Calculated properties

zinc blende GaN with Mg on 25% of the cation sites and Sn on 25% of the cation sites, stress-free, one quasi-random Ga24Mg12Sn12N48 cell by r²SCAN+rVV10 -> mean net Bader charge of Ga 1.63 e, mean net Bader charge of Sn 1.98 e, mean net Bader charge of Mg 1.69 e, mean net Bader charge of N -1.73 e
zinc-blende-type GaN alloyed with Sr and Zr at cation fractions of 4.17% and 4.17%, respectively, σ = 0, single SQS configuration, Ga44Sr2Zr2N48 by r²SCAN+rVV10 -> mean net Bader charge of Ga 1.64 e, mean net Bader charge of Zr 2.29 e, mean net Bader charge of Sr 1.41 e, mean net Bader charge of N -1.66 e